Simulation summary

According to r2SCAN, Ta2VB4 (Immm) has a formation energy per atom of -0.80 eV/atom.

According to r2SCAN, Hg1 Mg4 (I4/m, tetragonal) has a formation energy per atom of -0.09 eV/atom.

At the r2SCAN level, the (101) Ga1 Hf2 surface (I4/mcm, tetragonal) shows a surface energy σ of 1.99 J m-2.

At the RPBE level, the (110) Co1 In1 Sc2 surface (Fm-3m, cubic) shows a RPBE-calculated hydrogen adsorption energy ΔE_H* of -0.83 eV, an OH adsorption energy using the revised PBE functional of Hammer, Hansen and Nørskov of -2.07 eV and a RPBE-calculated ΔE_ads(H) − ΔE_ads(OH) of 1.24 eV.

According to r²SCAN+rVV10, the (01-12) Co1 H6 Nd1 surface (R-3m, rhombohedral) (remark: 4f levels left out) has an electron affinity (semilocal DFT) of 4.19 eV and a semilocal ionization energy of 6.21 eV.

According to r2SCAN, Bi1 Cl4 Na1 (P2/c, monoclinic) has a formation energy per atom of -1.48 eV/atom.

At the r2SCAN level, the (011) Co5 Ga6 surface (Immm, orthorhombic) shows a surface energy σ of 1.69 J m-2.

According to r2SCAN, interstitial H in Ni2B (I4/mcm) has a H–host binding energy for a single guest atom of -0.43 eV, a partial atomic volume of a single added H atom of 2.7 Å^3 and a total magnetic moment of the cell with one extra H atom relative to the pristine cell of 0.00 μB.

In the lab, SnO (P4/nmm) shows a formation enthalpy of -1.46 eV/atom (298 K). According to r2SCAN, alpha-SnO (P4/nmm, tetragonal) (NM calculation) has a formation energy per atom of -1.36 eV/atom.

In experiments on Cu2GeSe3 (Imm2), the formation enthalpy is -174.5 kJ/mol (298 K, EMF). At the r2SCAN level, orthorhombic Cu2GeSe3 (Imm2) shows a formation energy per atom of -0.29 eV/atom.

According to r2SCAN, Mg1 Pd1 Te1 (Pnma, orthorhombic) has a formation energy per atom of -0.68 eV/atom.

At the r²SCAN+rVV10 level, the (332) surface of Th2Ag (I4/mcm) shows a work function of 3.51 eV.

According to r2SCAN, the (0001) Fe9 Ti2 Y1 surface (R-3m, rhombohedral) has a r²SCAN adsorption energy of O of -1.90 eV, a r²SCAN adsorption energy of N of -1.59 eV and an E_ads(N) − E_ads(O) (r2SCAN) of 0.305 eV.

At the r²SCAN+U level, In1 O4 W1 (Cmmm, orthorhombic) (remark: the magnetic order is undecided) shows a maximum local moment m_max of 0.45 μB, a saturation magnetization of 0.16 T and an E(lowest non-FM order) − E(FM) of 0.0 meV per magnetic atom.

At the r²SCAN+rVV10 level, S1 Se3 Sn3 (P2_1/m, monoclinic) shows a crystal density of 5.66 g/cm³, an energy relative to the most stable decomposition products of 34 meV/atom and a cohesive energy (E_coh) of 3.53 eV/atom.

According to r2SCAN, the (10-13) surface of YRh3In2 (P-3m1) has a work function of 4.02 eV.

At the r²SCAN+rVV10 level, La5 S2 Te5 (C2/m, monoclinic) shows a crystal density of 5.81 g/cm³, an energy relative to the most stable decomposition products of 41 meV/atom, a cohesive energy (E_coh) of 5.33 eV/atom and a density of states at the Fermi energy of 0.18 per eV per atom.

According to r2SCAN, PdSi29N40 (P1) has a crystal density of 3.34 g/cm³, an energy relative to the most stable decomposition products of 85 meV/atom and a cohesive energy (E_coh) of 5.88 eV/atom.

According to G0W0 from r²SCAN, tetragonal NaAlH4 has a theoretical E_g^G₀W₀ of 7.45 eV.

As measured, K2FeF5 (Pna21) has an ordered moment of 3 μB (for Fe, neutron diffraction). According to r²SCAN+U, K2FeF5 (Pnma) has a maximum local moment m_max of 4.02 μB, a saturation magnetization of 0.00 T and an E(lowest non-FM order) − E(FM) of -36 meV per magnetic atom.

According to r²SCAN+rVV10, Be1 Ge1 Lu1 (P-6m2, hexagonal) has an elongation of the equilibrium crystal habit of 1, a flatness of the Wulff polyhedron of 1.06, an area-averaged γ of the equilibrium crystal shape (ECS) of 1.789 J m-2, a nanoparticle formation energy (size 5 nm) of -0.470 eV/atom and an equilibrium morphology sphericity of 0.93.

At the r²SCAN+rVV10 level, the (110) surface of La3Si6N11 (P4bm) (remark: a learned potential puts a cut that couldn't be used 0.34 J/m² lower) shows an electron affinity (semilocal DFT) of 0.10 eV and a semilocal ionization energy of 3.53 eV.

At the r²SCAN+rVV10 level, In1 Rh6 Ti5 (P2/m, monoclinic) shows a G of 74 GPa and an E-modulus of 199 GPa.

According to LDA, N1 Nb3 (Pnma, orthorhombic) has a crystal density of 8.38 g/cm³, an energy relative to the most stable decomposition products of 100 meV/atom and a density of states at the Fermi energy of 0.36 per eV per atom.

At the r²SCAN+rVV10 level, Na1 Sb1 Te2 (R-3m, rhombohedral) shows a formation energy of the most stable exchange antisite pair of 0.34 eV.

At the r2SCAN level, a neutral nitrogen vacancy defect (Vac_N) in Mo1 N2 Zr1 (P6_3/mmc, hexagonal) (N-rich regime) shows an energy of formation of 3.15 eV.

As measured, SrSnO3 (Pnma) has a band gap of 4.16 eV. At the DD-r²SCANH with spin-orbit coupling level, cubic perovskite SrSnO3 shows a theoretical band gap of 4.63 eV.

According to r2SCAN, perovskite CaPbO3 has a formation energy per atom of -1.95 eV/atom.

According to r2SCAN, the (100) surface of TaW4 (I4/m) has a work function of 4.38 eV.

At the r2SCAN level, CeRuSn (C2/m) shows an atomic volume of 22.9 Å^3/atom.

At the HSE06 with spin-orbit coupling where it matters, at 300 K level, PrZr6Sb7O24 (P1) (remark: without spin-orbit coupling) shows a HSE06 electron DOS mass of 1.83 m₀.

According to LDA, the (110) Nb1 Ni2 Sn1 surface (Fm-3m, cubic) (NM calculation) has a surface energy σ of 1.62 J m-2.